Computed values

At the GGA-PBEsol level, the band of the bend of OH bonded to Hf and Si (one mode per cell) at the reacting site after the step Ge-O-H* + HfCl4 → Ge-O-HfCl3* + HCl (earlier: GeCl4 binds at O-H and loses Cl as HCl, then H2O replaces the grafted group's Cl with OH, releasing HCl (three times)) on hydroxylated α-cristobalite SiO<sub>2</sub>(101) (single silanols, 4.9 OH/nm²) (1.6 nm² per periodic cell) (remark: not checked against measurements; the product may have lower forms; rough, from few k-points) shows an I<sub>IR</sub> per cell (in-plane, x + y) of 97 km/mol.